Calculated properties

compound  space group  method  remark  E_form [eV/atom]
Co3RhNi2  P3m1  r2SCAN  doubtful: it includes the strain energy of another functional's geometry  0.05
AgInGa5  P4/mmm, tetragonal  r2SCAN+SOC  -  0.11